First-principles data

- Fe5Co2Ni (I4/mmm), neutral Fe vacancy (next to 8 Fe), 32-atom cell: PBEsol N(E) within ~0.4 eV of EF 0.894 states/eV per atom, spin polarization ratio near the Fermi energy -57.96 %, total spin magnetic moment of the cell 67.26 Bohr magnetons, maximum local spin moment 2.788 Bohr magnetons